Computed values

With r2SCAN meta-GGA, we obtain for Cl substituting for Si at the coincidence interface of B20 CoSi(001) with Ti-terminated TiN(111) (one solute atom per 1.15 nm², matched at 6:15 surface cells, rotated by 0°, TiN strained by 1.5% and -2.4%) (remark: not checked against measurements; an idealized interface, with no sites tried inside the TiN; may not be fully relaxed; the host has moments that may be an artifact; the interface was relaxed in a higher electronic state; the conductor would break within itself first) a substitutional-solute segregation energy to the CoSi fracture surface from bulk CoSi (negative for favorable segregation) of -5.32 eV.